the reaction Ni(acac)2* → Ni(acac)* + acac* on Ni/Si-terminated NiSi(111) precovered with 1.3 acac per nm² (1.54 nm² cell, acac: acetylacetonate) was studied in harmonic transition-state theory on RPBE//rev-vdW-DF2 (remark: the saddle has no imaginary mode on a rigid slab; may be too fast, as any rise to the separated fragments isn't counted; DFT didn't follow the whole path; the reactant is unbound in this method, so this means little), where its log10 of the forward rate constant in s⁻¹ (200 °C) equals 11.4, its log10 of the forward rate constant in s⁻¹ (300 °C) equals 11.5 and its log10 of the forward rate constant in s⁻¹ (400 °C) equals 11.6.
He diffusing interstitially in α-quartz SiO2 (path: the lowest for long-range travel along one line, charge 0) was studied in DFT (r2SCAN) (remark: a loosely converged saddle; an unconfirmed saddle; not checked against measurements), where its migration barrier equals 0.25 eV, its migration volume (positive if pressure raises the barrier) equals 0.5 Å³, its slope of the migration barrier with tensile biaxial strain in the (001) plane equals -15 meV/%, its slope of the migration barrier with tensile strain under uniaxial stress along [100] (minimum over orientations) equals -32 meV/% and its slope of the migration barrier with tensile strain under uniaxial stress along [100] (maximum over orientations) equals 8 meV/%.
the reaction 2 NiSi(s) + NiCl2(g) → 3/2 Ni2Si(s) + 1/2 SiCl4(g) was studied in r²SCAN+rVV10//rev-vdW-DF2 (remark: this method missed its lab check, putting depositions too far uphill), where its electronic reaction energy equals -3.12 eV, its reaction free energy with each gas at 1 bar (200 °C) equals -2.62 eV, its reaction free energy with each gas at 1 bar (300 °C) equals -2.52 eV and its reaction free energy with each gas at 1 bar (400 °C) equals -2.42 eV.
gaseous MgH(OH) (name: hydrido(hydroxo)magnesium) was studied in ωB97M-V//ωB97X-D3(BJ), where its O 2p share of the orbital emptied by vertical ionization equals 51 %, its H 1s share of the orbital emptied by vertical ionization equals 36 %, its Mg 3s share of the orbital emptied by vertical ionization equals 10 % and its root-mean-square radius of the orbital emptied by vertical ionization equals 1.9 Å.